Simulation summary

Al₂Br₈GaIn (P3̄m1, No. 164) by r2SCAN+rVV10 => electron effective mass m* 0.53 m₀